Compound & Case & Method & Remark & Result \\
\hline
wurtzite AlN with Sc on 50% of the cation sites, with the dopants filling whole columns along c & stress-free, Al24Sc24N48 cell, uniform polarization reversal through the layered hexagonal structure & HSE06 on r2SCAN+rVV10 geometries & - & calculated VBM–CBM gap (at the transition state) 2.07 eV \\
magnesium oxide & point defect Rh$_{Mg}$, defect charge +1, carrier-phonon scattering not included & r2SCAN + T-matrix and Boltzmann transport & this method missed its lab check on dopants that give free carriers; the defect's scattering is probably a little low & κ$_{L}$ at 300 K with 1 × 10¹⁷ defects/cm³ 53.8 W m⁻¹ K⁻¹; lattice thermal conductivity at 300 K for a defect concentration of 1 × 10¹⁸ cm⁻³ 53.6 W m⁻¹ K⁻¹; lattice thermal conductivity (LTC) with 1 × 10^19 defects/cm^3 at T = 300 K 51.8 W m⁻¹ K⁻¹; lattice thermal conductivity κ$_{L}$ (300 K, 1e20 defects/cm³) 41.7 W m⁻¹ K⁻¹; lattice thermal conductivity κ$_{L}$ (300 K, 1e21 defects/cm³) 20.7 W m⁻¹ K⁻¹ \\